With ωB97M-V//ωB97X-D3(BJ), we obtain for the gas-phase ion-pair formation e⁻ + Al(C5Me5)Me → Al(C5Me5)⁺ + CH3⁻ + e⁻ (remark: not checked against measurements) a reaction threshold energy from thermochemistry at 0 K of 8.09 eV.
Calculations on the ion-pair process e⁻ + Rh(CO)3 → [Rh(CO)2]⁻ + [CO]⁺ + e⁻ (gas phase) with r2SCAN-D4//ωB97X-D3(BJ) (remark: not checked against measurements) yield a reaction threshold energy from thermochemistry at 0 K of 13.20 eV.
Calculations on the gas-phase dissociative ionization e⁻ + HfCl2(NH3) → HfCl(NH3) + Cl⁺ + 2 e⁻ with CCSD(T)//ωB97X-D3(BJ) (remark: not checked against measurements) yield a reaction threshold energy from thermochemistry at 0 K of 17.77 eV.
With r2SCAN-D4//ωB97X-D3(BJ), we obtain for electron-impact cracking of BCl2(NH3) gas to BCl2⁺ + NH3 + 2e⁻ (remark: not checked against measurements) a reaction threshold energy from thermochemistry at 0 K of 8.58 eV.
Calculations on the gas-phase dissociative electron attachment e⁻ + PMe2(OSiMe3) → PMe2 + OSiMe3⁻ with PBE0-D3(BJ)//ωB97X-D3(BJ) (remark: not checked against measurements) yield a reaction threshold energy from thermochemistry at 0 K of 1.37 eV.
Calculations on the gas-phase dissociative electron attachment e⁻ + GaH2(OMe) → GaH(OMe) + H⁻ with PBE0-D3(BJ)//ωB97X-D3(BJ) (remark: not checked against measurements) yield a reaction threshold energy from thermochemistry at 0 K of 2.63 eV.
With B2GP-PLYP-D3(BJ)//ωB97X-D3(BJ), we obtain for the gas-phase dissociative ionization e⁻ + HfCp(NMe2) → Hf(NMe2)⁺ + Cp + 2 e⁻ (remark: not checked against measurements) a reaction threshold energy from thermochemistry at 0 K of 10.05 eV.
Calculations on dissociative electron capture by gaseous WO2I to give WO2⁻ and atomic iodine with r2SCAN-D4//ωB97X-D3(BJ) (remark: not checked against measurements; includes a large, rough spin-orbit shift) yield a reaction threshold energy from thermochemistry at 0 K of 1.47 eV.
With B2GP-PLYP-D3(BJ)//ωB97X-D3(BJ), we obtain for dissociative electron capture by gaseous CoHF2 to give CoHF⁻ and atomic fluorine (remark: not checked against measurements; spin-contaminated) a reaction threshold energy from thermochemistry at 0 K of 1.90 eV.
With r2SCAN-D4//ωB97X-D3(BJ), we obtain for the gas-phase electron-impact dissociative ionization e + MoHCl4 → MoCl4⁺ + H + 2e (remark: not checked against measurements) a reaction threshold energy from thermochemistry at 0 K of 9.98 eV.
With ωB97M-V//ωB97X-D3(BJ), we obtain for the gas-phase dissociative ionization e⁻ + SnMe3(OCH2CF3) → SnMe2(OCH2CF3)⁺ + CH3 + 2 e⁻ (remark: not checked against measurements) a reaction threshold energy from thermochemistry at 0 K of 9.49 eV.
With PBE0-D3(BJ)//ωB97X-D3(BJ), we obtain for the gas-phase electron-impact dissociative ionization e + TaCl2 → TaCl⁺ + Cl + 2e (remark: not checked against measurements; a ground state's spin is unsure) a reaction threshold energy from thermochemistry at 0 K of 12.54 eV.
With CCSD(T)//ωB97X-D3(BJ), we obtain for electron-induced heterolytic cleavage of gas-phase Cu(O2CH) into the Cu cation and the O2CH anion (remark: not checked against measurements) a reaction threshold energy from thermochemistry at 0 K of 8.03 eV.
With PBE0-D3(BJ)//ωB97X-D3(BJ), we obtain for the gas-phase dissociative electron attachment e⁻ + GaMeBr2 → GaMeBr⁻ + Br (remark: not checked against measurements) a reaction threshold energy from thermochemistry at 0 K of 1.88 eV.
With ωB97M-V//ωB97X-D3(BJ), we obtain for the dipolar dissociation (DD) channel e⁻ + H2SO4 → [OH]⁻ + [SO2(OH)]⁺ + e⁻ (gas phase) (parent molecule: sulfuric acid) (remark: not checked against measurements) a reaction threshold energy from thermochemistry at 0 K of 11.70 eV.
With B2GP-PLYP-D3(BJ)//ωB97X-D3(BJ), we obtain for the gas-phase ion-pair formation e⁻ + GaMe2(SMe) → GaMe(SMe)⁺ + CH3⁻ + e⁻ (remark: not checked against measurements) a reaction threshold energy from thermochemistry at 0 K of 9.51 eV.